DFT results

| compound | symmetry | functional | spread of the onset of absorption between polarisations [eV] | electronic permittivity by independent particles | absorption coefficient at 589 nm [per μm] | limiting solar efficiency of a film 50 nm thick [%] |
|---|---|---|---|---|---|---|
| CaMnO3 | Pnma | r2SCAN+U with independent particles and r2SCAN+U's gap | 0.02 | 8.12 | 23.48 | 23.5 |